Calculated properties

1. Na2Sn3ON2 [Cm, no. 8]: r²SCAN+rVV10 magnetic moment 0.00 Bohr magnetons per atom